Computed values

crystal & space group & system & functional & remark & result \\
\hline
Nb$_{2}$Se & - & (100) surface slab, ≈14 Å thick, Nb → Sb substitution at the outermost Nb sites & DFT (PBEsol) & - & mean distance to the nearest neighbour 2.616 Å; height between the outermost atoms 12.11 Å; distance from a replaced site to the nearest atom of the rest of the film 2.781 Å \\
monoclinic NbSn$_{2}$Se$_{6}$ & C2/m & - & HSE06+D3(BJ) & - & calculated band gap 0.0 eV \\
orthorhombic MgInGaO$_{4}$ & Imma & Zn atom occupying an In lattice site (ZnIn), substitution level 1/4 & HSE06 hybrid DFT & - & calculated widest gap near the Fermi level 2.799 eV; net spin moment of the cell 1 μB; largest spin moment on one atom 0.255 μB \\
tetragonal V$_{3}$P & I$\bar{4}$ & - & DFT (PBEsol) & - & density of states within about 0.4 eV of the Fermi level 0.878 states/eV per atom \\
Ni2GaGeO6 & R3 & - & r2SCAN meta-GGA & - & lattice constant a 4.936 Å; lattice constant c 13.34 Å \\
triclinic CsTiSeS$_{2}$ & P$\bar{1}$ & - & DFT (PBEsol) & - & lowest optical phonon at the zone centre (negative if imaginary) 38.46 cm⁻¹ \\
WTiSn2S8 & C2/m & neutral Sn vacancy, 24-atom cell & DFT-LDA & - & density of states within about 0.4 eV of the Fermi level 0.390 states/eV per atom \\
cubic Ta$_{3}$NbB$_{4}$ & Pm$\bar{3}$m & - & LAK & - & density of states within about 0.4 eV of the Fermi level 0.179 states/eV per atom \\
CaRuO3 & R-3c & (11-20) surface, 5.5 Å film & HSE12 & doubtful: the run may have ended in a false, metastable or unconverged electronic or spin state & largest spin moment on one atom 0.051 μB \\
monoclinic In$_{2}$AlP$_{3}$ & Cm & (010)-oriented surface, 12.2 Å thick layer & r2SCAN meta-GGA & - & electron affinity 4.1 eV \\
LiCrBr4 & P2/m & sheet, 2 layers & LDA+U & - & ionization potential 6.7 eV \\
rhombohedral Bi$_{3}$Te$_{4}$ & R$\bar{3}$m & 2D sheet, 1 monolayer & rVV10 & - & cleavage energy 0.5 J/m² \\